LAK on r2SCAN geometries predicts that an O atom (bonded to 2 Ga and 1 Zn; 3.09 Å from the defect) at interstitial H (charge +1; as a hydroxyl; nearest metals Zn at 2.3 Å, Zn at 2.4 Å, Ga at 2.5 Å, Ga at 2.8 Å and In at 3.2 Å) in a-InGaZnO4 model prepared by cooling at 270 K/ps (remark: such values missed their lab check; a learned potential made the glass) has a nuclear quadrupole coupling constant C_Q of ¹⁷O of 4.25 MHz.